When BCl3 (space group P6_3/m) is calculated with r2SCAN+rVV10 shifted to the HSE06 gap, the refractive index at 589 nm (E ⊥ c) is 1.75 and the c-axis refractive index at 589 nm is 1.55.
We ran r2SCAN shifted to the HSE06 gap on PuTiO3Cl (space group C2/m) and found that its RI at 589 nm (vibration direction 50° from a) is 2.19, its n(589 nm) at 33° from c is 2.31 and its index of refraction for b-polarized light (589 nm) is 2.33.
We ran r2SCAN+U shifted to the HSE06 gap on RaMn2O3 (space group Immm) and found that its refractive index for 589 nm light polarised parallel to the a-axis is 2.10, its index of refraction for b-polarized light (589 nm) is 2.10 and its c-axis refractive index at 589 nm is 2.13.
We ran r2SCAN+rVV10 shifted to the HSE06 gap on Ca6Se5 (space group C2/m) and found that its RI at 589 nm (vibration direction 36° from a) is 2.05, its n(589 nm) at 16° from c is 2.49 and its index of refraction for b-polarized light (589 nm) is 2.56.